germanium-I, defect pair of a substitutional carbon atom and a fluorine interstitial defect, at the measured lattice, charge +1, Cs symmetry by HSE06 hybrid DFT → bond length F-Ge (the shortest at the defect, 64-site cell, one k-point) 1.869 Å, mean distance from C to 2 Ge neighbours (for the defect's C, 64-site cell, one k-point) 2.048 Å